Computed values

DFT-PBEsol gives GaPOS3 in No. 1 (-2.4% uniaxial strain along [001]) a computed lowest direct bandgap of 2.939 eV.
DFT-r2SCAN gives ZrZnAg2 in I-4m2 a DOS near EF (about ±0.2 eV) of 0.384 states/eV per atom, a Fermi velocity averaged over the Fermi surface of 4.937 10⁵ m/s, an orientationally averaged unscreened plasma frequency of 3.924 eV, a basal-plane Drude plasma energy ħω_p of 3.928 eV, a c-axis Drude plasma frequency of 3.914 eV and a (ρλ)_avg over directions of 17.30 10⁻¹⁶ Ω m².